DFT results

crystal; theory; d(Ni–I) of the new bond in the first product [angstrom]; first-product Mayer bond order for the newly created Ni–I bond; Hirshfeld charge q(Ni) in the first product [e]; newly formed H–Cl bond distance in product 2 [angstrom]; Mayer bond order (MBO) of the newly formed H–Cl bond in the second product
gas-phase reaction NiCl2 + HI → NiClI + HCl; ωB97X-D3(BJ); 2.37; 1.31; 0.34; 1.28; 0.99